Simulation summary

Crystal  Space group  experimental value  Theory  Remark  Result
K3FeAs2  Ibam  -  r²SCAN  -  Néel point 145 K; magnetic transition temperature (MFA) 996 K; Curie-Weiss temperature θCW -1090 K; magnon band width 116 meV; spin-wave velocity along the fastest direction 57 km/s; velocity of the slowest spin waves 10 km/s
MgMn2O4  Cm  MgMn2O4 (phase not stated): saturation moment per atom 0.029 μB (4.2 K, approximate)  r2SCAN+U  -  net magnetic moment μ 0.00 μB per atom
BaSr2Pt  #9  -  r²SCAN  -  mean atoms-in-molecules (AIM) charge on Ba 0.91 e; mean atoms-in-molecules (AIM) charge on Sr 0.79 e; mean atoms-in-molecules (AIM) charge on Pt -2.50 e
CaMn4O8  #166  -  HSE06  -  calculated direct band gap 1.59 eV
Tb3FeGaS7  #173  -  HSE06  4f levels left out  calculated bandgap 2.49 eV
C12H8CaN2O6  P21/c  -  HSE06  -  calculated bandgap 3.87 eV
TaAl3  #139  -  r²SCAN  -  E_f -0.28 eV atom⁻¹
Li2Pb3NpSe6  C2/m  -  HSE06  -  calculated bandgap 1.48 eV